Computed values

Task: estimate the r2SCAN+rVV10//rev-vdW-DF2 result for Mo(CH<sub>2</sub>CHCH<sub>2</sub>)<sub>4</sub>* dissociation to Mo(CH<sub>2</sub>CHCH<sub>2</sub>)<sub>3</sub>* + CH<sub>2</sub>CHCH<sub>2</sub>* on CH<sub>2</sub>CHCH<sub>2</sub>-precovered Mo(110) (2.9 CH<sub>2</sub>CHCH<sub>2</sub> nm⁻²) (1.75 nm² cell) (remark: the same calculation in rev-vdW-DF2 missed its lab check on clean surfaces' barriers; the layer rearranges into a higher form than its reference, and a lower one may exist; the search may have missed a lower arrangement of the layer; any barrier to entering the layer is left out; no saddle, and the path may rise further).
Answer: highest energy on the proposed pathway, relative to the vapor-phase reactant -0.94 eV